Simulation summary

Calculations on 3R-molybdenum disulfide ([1-100]–[0001] shear strain: +1.2%) with rVV10 yield a ΔE vs. the undeformed cell of 0.130 meV/atom and a tangential stress of 0.193 GPa.
With SOGGA, we obtain for rhombohedral B2NP (space group R3m) ((0001) plane strained biaxially by +1.5%) a ΔE vs. the undeformed cell of 5.712 meV/atom and a mean in-plane stress (negative in compression) of 7.289 GPa.
Calculations on Li5PS (space group P4/mmm) (+1.6% uniaxial strain along [001]) with r²SCAN yield a ΔE vs. the undeformed cell of 0.699 meV/atom and a uniaxial stress σ (positive in tension) of 0.995 GPa.
With PBEsol, we obtain for chalcopyrite silver indium sulfide (space group I-42d) ([100]–[001] shear strain: +4.5%) a ΔE vs. the undeformed cell of 3.488 meV/atom and a tangential stress of 1.047 GPa.
With PBEsol, we obtain for LiAgAl2Se4 (space group I-42m) (+1.8% shear strain between [110] and [001]) a ΔE vs. the undeformed cell of 0.456 meV/atom and a tangential stress of 0.349 GPa.
With PET-OMat-S (machine-learned potential), we obtain for VPt (space group P4/mmm) (-1% biaxial strain in the (001) plane) a ΔE vs. the undeformed cell of 4.015 meV/atom and a mean in-plane stress (negative in compression) of -4.639 GPa.
With bond-order (force field), we obtain for hexagonal zinc telluride (space group P6422) (under uniaxial strain of -1.6% in the [1-100] direction) (remark: doubtful: it relaxed to a cell whose proportions differ from the given one's by over 8%) a ΔE vs. the undeformed cell of 1.062 meV/atom and a uniaxial stress σ (positive in tension) of -0.856 GPa.
Calculations on Ga5AlN6 (space group Cmmm) (-1% biaxial strain in the (001) plane) with MACE-MPA-0 (machine-learned potential) yield a ΔE vs. the undeformed cell of 1.775 meV/atom and a mean in-plane stress (negative in compression) of -3.068 GPa.
Calculations on triclinic WMo3O12 (space group P1) ((001) plane strained biaxially by -1.5%) with r²SCAN yield a ΔE vs. the undeformed cell of 1.730 meV/atom and a mean in-plane stress (negative in compression) of -1.475 GPa.
With MACE-MPA-0 (machine-learned potential), we obtain for cubic IrNb3 (space group Pm-3n) ((001) plane strained biaxially by +0.5%) a ΔE vs. the undeformed cell of 1.028 meV/atom and a mean in-plane stress (negative in compression) of 1.883 GPa.
With LDA, we obtain for trigonal NaKTeBr6 (space group P312) (under uniaxial strain of +1% in the [11-20] direction) a ΔE vs. the undeformed cell of 0.050 meV/atom and a uniaxial stress σ (positive in tension) of 0.054 GPa.
With r²SCAN, we obtain for trigonal Sn2TiHfC4 (space group P3m1) ((11-20) plane strained biaxially by -2%) a ΔE vs. the undeformed cell of 10.38 meV/atom and a mean in-plane stress (negative in compression) of -5.351 GPa.
Calculations on orthorhombic Si4C3Ge (space group Pmm2) ((001) in-plane biaxial strain of +2%, no out-of-plane cell relaxation) with PET-MAD-S 1.6 (machine-learned potential) yield a ΔE vs. the undeformed cell of 11.41 meV/atom and a mean in-plane stress (negative in compression) of 7.106 GPa.
Calculations on rock-salt barium oxide (space group Fm-3m) (under uniaxial strain of +0.8% in the [001] direction) with rev-vdW-DF2 yield a ΔE vs. the undeformed cell of 0.506 meV/atom and a uniaxial stress σ (positive in tension) of 0.907 GPa.
With LDA, we obtain for orthorhombic hafnium oxide (space group Pmn21) ([100]–[010] shear strain: +1.12%) a ΔE vs. the undeformed cell of 0.438 meV/atom and a tangential stress of 1.161 GPa.
Calculations on alpha-Si3N4 (space group P31c) (+6.75% shear strain between [0001] and [11-20]) with PBEsol yield a ΔE vs. the undeformed cell of 18.45 meV/atom and a tangential stress of 8.354 GPa.